DFT results

DFT-r2SCAN gives EuH$_{2}$B$_{2}$O$_{5}$ (space group No. 157) a density ρ of 5.18 g/cm³, a decomposition energy (negative if stable) of 221 meV atom⁻¹ and an E$_{coh}$ of 5.48 eV/atom. DFT-r2SCAN predicts that KBeSi (space group P-6m2) has a density ρ of 1.78 g/cm³, an E$_{coh}$ of 2.82 eV/atom and a DOS at E$_{F}$ of 0.53 per eV per atom. DFT-r2SCAN predicts that In$_{2}$Ni$_{3}$Li$_{3}$ (space group No. 224) has a density ρ of 6.45 g/cm³, a decomposition energy (negative if stable) of 97 meV atom⁻¹, an E$_{coh}$ of 3.07 eV/atom and a DOS at E$_{F}$ of 0.48 per eV per atom. DFT-r2SCAN gives MoAlO$_{4}$ (space group No. 12) a density ρ of 5.26 g/cm³, a decomposition energy (negative if stable) of 0 meV atom⁻¹ and an E$_{coh}$ of 6.04 eV/atom.